compound; space group; theory; TCW [K]
orthorhombic NaCa2VF8 (sodium calcium vanadium fluoride); Cmmm; r²SCAN+U; 0.093